First-principles data

In3AlAs2Sb2 [Amm2], Hg substituting for In (site 2 of 2), 1 in 12 | r²SCAN | substitutional energy 1.2 eV
MgLa3Zn4(10-10) slab [R-3m, No. 166], 5.8-Å-thick slab | r²SCAN | electronic DOS in a window of about ±0.2 eV centered on the Fermi energy 0.899 states/eV per atom